First-principles data

[PBEsol] W2RhAl5 in P4/mmm: DOS within ~0.4 eV of E_F = 0.608 states/eV per atom
[vdW-DF2] HfTiMnRh in P4mm, (110) surface, 10.9 Å film: DOS within ~0.2 eV of E_F = 0.768 states/eV per atom, DOS spin polarization near E_F = -30.75 %, largest atomic spin magnetic moment = 2.032 Bohr magnetons
[MACE-MPA-0 (machine-learned potential)] Sc4Rh2CuZn in R-3m (remark: without LO-TO splitting): maximum zone-center phonon frequency (no LO-TO splitting) = 195 cm-1
[PBEsol] Ga2AlInAs3Sb in Cm: mean atomic volume = 25.5 Å3/atom